According to SevenNet-l3i5 (machine-learned potential), Ba2 O9 Sr1 Zr3 in #164 has a ΔHf of -3.2 eV per atom.
At the GGA-PBEsol level, Al1 As1 P2 Sb2 in #156 (remark: doubtful: it relaxed to a cell whose proportions differ from the given one's by over 8%) shows a ΔHf of 0.1 eV per atom.
According to PBE+D3(BJ), Mo1 Nb1 S2 Se2 in #6 has a ΔHf of -0.9 eV per atom.
At the GGA-PBEsol level, TiP-type zirconium monoarsenide in #194 (initial space group P63/mmc) shows a ΔHf of -1.2 eV per atom.
According to GGA-PBE, Bi2 Mo3 Zr3 in #155 has a ΔHf of 0.1 eV per atom.
At the GGA-PBEsol level, Ba1 Cd1 F4 in #166 shows a ΔHf of -2.9 eV per atom.
According to WC, copper gallium diselenide in #156 (remark: doubtful: it includes the strain energy of another functional's geometry) has a ΔHf of -0.3 eV per atom. In the lab, CuGaSe2 (I-42d) shows a formation enthalpy of -316.6 kJ/mol, or -0.8203 eV/atom.
According to GGA-PBE, Cu6 Sb1 Sn1 in #123 has a ΔHf of 0.1 eV per atom.
At the r²SCAN level, F1 P1 Zn2 in #187 shows a ΔHf of -1.0 eV per atom.
At the revPBE level, Ba1 Ca1 O6 Sn2 in #38 shows a ΔHf of -2.0 eV per atom.
According to SevenNet-l3i5+D3(BJ) (machine-learned potential), S1 Se3 Sn2 in #8 has a ΔHf of -0.4 eV per atom.
According to PET-OMat-S (machine-learned potential), Al1 N2 Sc1 in #160 has a ΔHf of -1.4 eV per atom.
According to RPBE, InGaAlSb3 in Cm (started as Cm (form 1)) (remark: doubtful: it includes the strain energy of another functional's geometry) has a ΔHf of -0.2 eV per atom.
According to PBE+D3(BJ), PtMoSe3Te in P3m1 has a ΔHf of -0.2 eV per atom.
At the rev-vdW-DF2 level, Au1 Li1 Sb1 in #93 shows a ΔHf of -0.2 eV per atom.
At the GGA-PBEsol level, Mg1 S6 Zn5 in #25 shows a ΔHf of -0.9 eV per atom.